{"formula": "Rb₃Ca₂UO₆", "sg": "C2/m, No. 12", "xc": "hybrid DFT (HSE06)", "calculated E_gap [eV]": 4.0}
{"formula": "HfGeTe", "sg": "P4/nmm, No. 129", "xc": "DFT (r2SCAN)", "ΔE_f [eV atom⁻¹]": -0.7}